Q: What does MGGAC give for AuIrSe2 [R-3m]?
A: The calculated band gap is 1.47 eV.